formula	case	functional	remark	quadrupole coupling C_Q of ¹⁷O [MHz]	field-gradient asymmetry η
amorphous InGaZnO4 of low density (5.53 g/cm³)	O atom (bonded to 1 In, 1 Ga and 2 Zn; 3.17 Å from the defect) at an O vacancy (charge +2; the missing O was bonded to 2 In, 1 Ga and 1 Zn; nearest metals Zn at 2.2 Å, In at 2.5 Å, In at 2.6 Å, Ga at 3.0 Å and Ga at 3.3 Å)	r2SCAN meta-GGA	such values missed their lab check; a learned potential made the glass; includes a lasting rearrangement of the glass; the sign means little, as η is near 1	0.95	0.91